r2SCAN ΔSCF on r2SCAN+rVV10 geometries run on 0.5 ML O(3-fold hollow)/Mo(110)-(2×1), surface Mo atom (bonded to 2 O and 10 Mo, and to O of the adsorbate; 1.1 Å below the adsorbate-free surface's top heavy atom) beside intact adsorbed CF3COOH, adsorbed at an areal density of 0.89/nm² (remark: its lab check passed, but had no case like this; at best metastable, as a reacted form is lower) finished: core-level Mo 3d5/2 binding energy (from the Fermi level, calibrated to one measured line) = 228.38 eV, core-level Mo 3d5/2 binding-energy shift (relative to the substrate's own line) = 0.49 eV, initial-state part of the Mo 3d5/2 shift (relative to the substrate's own line) = 0.55 eV, final-state (screening) part of the Mo 3d5/2 shift (relative to the substrate's own line) = -0.06 eV